Computed values

ωB97M-V//r²SCAN+rVV10 run on amorphous SiO2 with an OH density of 4.1 per nm², holding the product of O-H* + MoO2Br2 → O-MoO2Br* + HBr, reaction MoO2Br* + H2 → MoHOBr(OH)*, 1.45 nm² of surface per supercell (remark: not checked against measurements; a lower path may exist; one patch of a glass that a learned potential made; the slab has a lower form) finished: energy barrier with respect to the adsorbed state = 1.57 eV, apparent activation energy relative to the separated reactants = 1.43 eV
rev-vdW-DF2//r²SCAN+rVV10 run on adsorbate-free Si(001)-(2×1), reaction SiH3CH3(g) → SiH2CH3* + H* (dissociative adsorption) at facing atoms of two dimer rows (bare Si and bare Si), slab model with a 2.36 nm² lateral cell (remark: r2SCAN+rVV10 missed its lab check on barriers; a lower path may exist; a state with two lone dangling bonds may have a lower, spin-polarized form) finished: activation energy with respect to the adsorbed reactant = 0.04 eV, TS energy vs. separated reactants = -0.51 eV, activation energy for the back reaction = 1.20 eV, Ea,overall (largest energy increase from any state to a later one) = 0.04 eV